Computed values

rVV10 gives β-KrF2 (P = 8 GPa) (remark: without LO-TO splitting) a maximum zone-center phonon frequency (no LO-TO splitting) of 532 cm^-1. PET-MAD-S 1.6 (machine-learned potential) predicts that Pb4HgS5 (space group R-3m, no. 166) (remark: without LO-TO splitting) has a maximum zone-center phonon frequency (no LO-TO splitting) of 246 cm^-1. PET-MAD-S 1.6 (machine-learned potential) predicts that TiNbGaC (space group Pm, no. 6) (remark: without LO-TO splitting) has a maximum zone-center phonon frequency (no LO-TO splitting) of 679 cm^-1. N12 predicts that ZnInPSe (space group R3m, no. 160) (remark: without LO-TO splitting) has a maximum zone-center phonon frequency (no LO-TO splitting) of 332 cm^-1. Stillinger-Weber (force field) gives CdHgZn3Se5 (space group R3m, no. 160) (remark: without LO-TO splitting) a maximum zone-center phonon frequency (no LO-TO splitting) of 325 cm^-1. PBEsol predicts that AgCuBi2O2Se2 (space group P-4m2) (remark: without LO-TO splitting) has a maximum zone-center phonon frequency (no LO-TO splitting) of 407 cm^-1. LDA predicts that Mn4CoPtNi4 (space group P4/m) (remark: not the ground state; doubtful; without LO-TO splitting) has a maximum zone-center phonon frequency (no LO-TO splitting) of 288 cm^-1. SevenNet-l3i5 (machine-learned potential) predicts that La2Er2In2O (space group I4/mmm) (remark: without LO-TO splitting) has a maximum zone-center phonon frequency (no LO-TO splitting) of 221 cm^-1. PET-OMat-S (machine-learned potential) predicts that ScGa5B2N8 (space group P3m1) (remark: without LO-TO splitting) has a maximum zone-center phonon frequency (no LO-TO splitting) of 1148 cm^-1. MACE-MPA-0 (machine-learned potential) gives Mn2FePtPd2 (space group P4mm, no. 99) (remark: not the ground state; without LO-TO splitting) a maximum zone-center phonon frequency (no LO-TO splitting) of 220 cm^-1. PET-OMat-S (machine-learned potential) gives a sheet of CdSnSeTe (+1% biaxial strain in its plane) (remark: without LO-TO splitting) a maximum zone-center phonon frequency (no LO-TO splitting) of 158 cm^-1. PET-OMat-S (machine-learned potential) predicts that NbAgCu4 (space group F-43m) (remark: without LO-TO splitting) has a maximum zone-center phonon frequency (no LO-TO splitting) of 345 cm^-1. PET-OMat-S (machine-learned potential) gives Ti5Ag3Ga2 (space group P3m1, no. 156) (remark: without LO-TO splitting) a maximum zone-center phonon frequency (no LO-TO splitting) of 272 cm^-1. PBEsol gives BiNi2GaO6 (space group R3, no. 146) (remark: without LO-TO splitting) a maximum zone-center phonon frequency (no LO-TO splitting) of 550 cm^-1. PET-OMat-S (machine-learned potential) predicts that MnCr6Al6 (space group Immm, no. 71) (remark: without LO-TO splitting) has a maximum zone-center phonon frequency (no LO-TO splitting) of 415 cm^-1. PET-OMat-S (machine-learned potential) gives Cs3ErV2O8 (space group P-3m1, no. 164) (remark: without LO-TO splitting) a maximum zone-center phonon frequency (no LO-TO splitting) of 891 cm^-1. PET-OMAD-S (machine-learned potential) gives V3Pt4 (space group I4/mmm, no. 139) (remark: without LO-TO splitting) a maximum zone-center phonon frequency (no LO-TO splitting) of 289 cm^-1. PET-MAD-S 1.6 (machine-learned potential) gives Ge3Pb5 (space group Fmm2, no. 42) (remark: without LO-TO splitting) a maximum zone-center phonon frequency (no LO-TO splitting) of 227 cm^-1. vdW-DF3-opt2 gives NaZnPbSb (space group F-43m, no. 216) (remark: without LO-TO splitting) a maximum zone-center phonon frequency (no LO-TO splitting) of 138 cm^-1. LDA gives ordered Sn0.125Si0.875 (space group I-42m, no. 121) (same cell size and shape as GeSi7) (remark: without LO-TO splitting) a maximum zone-center phonon frequency (no LO-TO splitting) of 544 cm^-1. r2SCAN+D3(BJ) predicts that ordered GaTe0.5Se0.5 (space group P-6m2, no. 187) (remark: without LO-TO splitting) has a maximum zone-center phonon frequency (no LO-TO splitting) of 301 cm^-1. EAM (force field) predicts that Ta3Cu2 (space group I4/mmm) (remark: without LO-TO splitting) has a maximum zone-center phonon frequency (no LO-TO splitting) of 194 cm^-1. SevenNet-0 (machine-learned potential) gives NaAu3MnTe4 (space group P-43m) (remark: without LO-TO splitting) a maximum zone-center phonon frequency (no LO-TO splitting) of 166 cm^-1. PBEsol gives Nb4W3Mo2 (space group P-3m1, no. 164) (remark: without LO-TO splitting) a maximum zone-center phonon frequency (no LO-TO splitting) of 250 cm^-1.